Calculated properties

| Compound | Space group | System | Functional | Remark | Result |
|---|---|---|---|---|---|
| Re3As7 | Im-3m | dilute Si solute | r2SCAN | it replaces As; with a chemical potential of 0.0 eV for the replaced atom | solution energy relative to the elemental solute -0.92 eV |
| orthorhombic CrNiP | Pnma | (001) face, Cr-terminated, with P beneath | r2SCAN | - | work function Φ 4.25 eV |
| marcasite-type RuTe$_2$ | Pnnm | small electron polaron | r2SCAN | no self-trapped carrier was found | polaron binding energy 0.00 eV |
| orthorhombic Ba$_2$TmInSe$_5$ | Cmc2$_1$ | (010) face, Se-terminated, with InSe beneath | r2SCAN+rVV10 | 4f levels left out | occupied surface-state energy relative to the VBM 0.63 eV; average surface stress (f$_{xx}$ + f$_{yy}$)/2 (positive in tension) 0.4 N/m |